Computed values

At the r²SCAN+U shifted to the HSE06 gap level, monoclinic Fe2SnCl6 (C2/m) shows a long-wavelength index of refraction of 2.00, an optical dielectric constant of 4.02, an index of refraction n for 589 nm light of 2.08, a double refraction at long wavelengths of 0.010, a birefringence (λ = 589 nm) of 0.013 and an Abbe value of 17.